Within RPBE, interstitial N at the Σ5 (210)[001] symmetric tilt grain boundary in CsCl-type RuAl (0.84 solute atoms per nm²) (remark: not checked against measurements) is found to have a segregation energy at the most favorable site relative to the corresponding bulk RuAl site, negative if segregating of -0.13 eV.
Within r2SCAN, nickel monoaluminide [No. 221] (hydrostatic tensile loading) is found to have a smallest elastic wave modulus under an average linear strain of 8% of 18.3 GPa.
Within optB88-vdW on rev-vdW-DF2 geometries, an ordered monolayer of the amine C6H7N (R-NH2 → RNH2*, R = phenyl) on bare W(110) surface (3.54 × 10¹⁴ molecules/cm², 1 per cell) (remark: not checked against measurements; noisy by about 0.05 eV) is found to have a WF of the uncoated surface of 5.05 eV.
Zr5Te4 [No. 87] (structure optimized with r2SCAN) was studied in r2SCAN + Boltzmann transport with a constant mean free path (remark: this method missed its lab check; a component's sign depends on the scattering that is assumed; the bands' parts of the mean Hall coefficient nearly cancel, so unequal scattering could change even its sign), where its ordinary Hall effect (OHE) coefficient in a weak a-axis magnetic field at 295 K (negative for electrons) equals -0.287 ×10⁻¹⁰ m³/C, its weak-field ordinary Hall constant at 295 K for a c-axis field (positive if hole-like) equals 4.71 ×10⁻¹⁰ m³/C and its direction-averaged ordinary low-field Hall coefficient R_H at 295 K (negative for electrons) equals 1.38 ×10⁻¹⁰ m³/C.
the gas-phase dissociative ionization e⁻ + GaMe2(O2CH) → GaMe2⁺ + O2CH + 2 e⁻ was studied in PBE0-D3(BJ)//ωB97X-D3(BJ) (remark: not checked against measurements), where its 0 K thermochemical threshold energy equals 10.78 eV.
Within DD-PBE0, amorphous indium gallium zinc oxide (In:Ga:Zn = 3:1:2 in atomic ratio) with interstitial oxygen (at a site where it rests at charge 0 as a peroxide ion, with O bonded to In at 2.12 Å, In at 2.20 Å, and O bonded to Zn at 2.03 Å, In at 2.19 Å, In at 2.27 Å, Fermi level at the conduction band minimum, against ½O2) (remark: a learned potential made the glass; not checked against measurements, and a related check on crystals missed; a single hole may be bound too weakly; one site in one model) is found to have a formation energy at charge -1 of 0.06 eV.
Within r2SCAN + Landauer transport, the asymmetric 70° (10 -6 -4 1)/(8 -6 -2 -9) grain boundary in hcp Ru (remark: this method missed its lab check) is found to have a specific resistance of 0.760 fΩ m², a R̄ (incident from (10 -6 -4 1) grain) of 51.6 %, a R̄ (incident from (8 -6 -2 -9) grain) of 57.4 % and an area-normalized Landauer conductance of 0.7176 ×10¹⁵ S/m².
Within transition-state theory on rev-vdW-DF2//r2SCAN+rVV10, the reaction [C6H4N3]* + Mo(CO)6 → [C6H4N3]Mo(CO)5* + CO at a full inhibitor layer of benzotriazole (bound by benzotriazole + OH* → C6H4N3* + H2O; 3.6 per nm²) on non-crystalline Al2O3 with 7.2 surface OH groups per square nanometer (1.11 nm² surface unit cell, gas-phase pressure of 10 Pa) (remark: not checked against measurements; one patch of a glass that a learned potential made; the slab has a lower form; with estimated vibrations) is found to have a base-10 logarithm of the per-site net rate in s⁻¹ at 150 °C, assuming no competing reactions of -17.7, a base-10 logarithm of the per-site net rate in s⁻¹ at 250 °C, assuming no competing reactions of -14.4 and a base-10 logarithm of the per-site net rate in s⁻¹ at 350 °C, assuming no competing reactions of -12.1.
Within r2SCAN+rVV10, BF3 adsorbed on θ-TaN(0001), with a full layer of NH in the places of the next N (coverage 1.12 per nm², intact) (remark: an idealized termination; a bond of the surface opens) is found to have a q_ads (Bader, net) of -0.11 e and an adsorbate-induced work-function shift, Δφ of 1.80 eV.
Within ωB97M-V//ωB97X-D3(BJ), gaseous IrCl(OH)⁻ (triplet, anion of: chloro(hydroxo)iridium) (remark: the singlet is spin-contaminated, so the true gap is probably about twice this) is found to have a singlet–triplet electronic energy gap (E_S − E_T) of 0.36 eV.
Within HSE06, ZrO2 (polar orthorhombic, No. 29) doped with La on 12.5% of cation sites and F on 6.25% of anion sites (zero external stress, random alloy modelled by one Zr28La4O60F4 SQS) (remark: not checked against measurements) is found to have an arithmetic mean of the Voigt and Reuss bulk moduli of 175 GPa and a Hill-averaged shear modulus of 87 GPa.
The band of the umbrella of CH3 bonded to C (one mode per cell) at the reacting site after the step O-H* + Si(nPr)(OMe)3 → O-Si(nPr)(OMe)2* + MeOH on alpha-cristobalite SiO2 (101) surface carrying 4.9 × 10¹⁴ single silanols/cm² (computational cell 1.6 nm² in area) was studied in PBEsol (remark: not checked against measurements; the product may have lower forms), where its IR intensity per cell with the field normal to the surface equals 1.3 km/mol.
Within HSE06-D3(BJ)//r2SCAN+rVV10, the reaction Ti* + Hacnac(g) → Ti(acnac)* + H* (on O) (acnac = 4-iminopent-2-en-2-olate) at a top Ti atom (originally bonded to 5 O) on clean rutile TiO2(110) surface (periodic surface cell, 1.15 nm² in area) (remark: not checked against measurements; a state may be metastable; sensitive to the slab's thickness) is found to have an energy of reaction for ligand uptake of -1.96 eV.
Within LAK on r2SCAN geometries, an In atom (bonded to 5 O at 2.08 to 2.32 Å) in amorphous InGaZnO_x (In/Ga/Zn molar ratio 3/2/1) (melt-quench model no. 1, without defects) (remark: such values missed their lab check, which had only other elements; a learned potential made the glass) is found to have a C_Q(¹¹⁵In) of -288 MHz.
The (O_{i} + Si_{Hf}) complex in monoclinic hafnia (net charge 0, at the O lattice position having 4 Hf atoms 2.14 to 2.25 Å away) was studied in r2SCAN (remark: such values missed their lab check, which had only other elements), where its initial-state Hf 4f core-level shift ΔE_B with respect to the perfect crystal for the atom at 3.1 Å from the defect centre equals 0.00 eV, its initial-state Hf 4f core-level shift ΔE_B with respect to the perfect crystal for the atom at 3.2 Å from the defect centre equals -0.21 eV, its initial-state ΔE_B(Hf 4f), defective minus perfect crystal, for a single atom 3.7 Å from the defect centre (lower signed value of 2 site types there) equals -0.23 eV, its Hf 4f BE(defective) − BE(pristine), initial state only, single atom, higher-valued of 2 kinds of site at 3.7 Å from the defect centre equals -0.03 eV, its initial-state ΔE_B(Hf 4f), defective minus perfect crystal, for a single atom 3.8 Å from the defect centre (lower signed value of 2 site types there) equals 0.10 eV and its Hf 4f BE(defective) − BE(pristine), initial state only, single atom, higher-valued of 2 kinds of site at 3.8 Å from the defect centre equals 0.29 eV.
Within r2SCAN-D4/SMD//B3LYP-D4, the aqueous reaction NH3 + Mo(O)2(OH)(OMo(O)2(OH)) → Mo(O)2(OH)(NH2) + Mo(O)2(OH)2 (undissociated molecules at 1 mol/L in pure water, no explicit solvent) (remark: checked against only a few measurements) is found to have a Gibbs free energy of reaction at 25 °C of 3.0 kJ mol⁻¹.